Formula & System & Functional & Remark & Result \\
\hline
tetragonal (P42/nmc) ZrO2 with S on 1.56% of the anion sites & stress-free, Zr32O63S cell & r2SCAN+rVV10 & - & mean Bader charge on Zr atoms 2.69 e; mean Bader charge on O atoms -1.35 e; mean Bader charge on S atoms -1.14 e \\
Ti-doped m-ZrO$_{2}$ (P21/c), 12.5 cat% Ti & clamped to the polar phase's (111) plane at -2% biaxial strain, in its own lowest orientation, one quasi-random Zr28Ti4O64 cell & r2SCAN+rVV10 & the monoclinic phase is strongly distorted & mean Bader charge on Zr atoms 2.69 e \\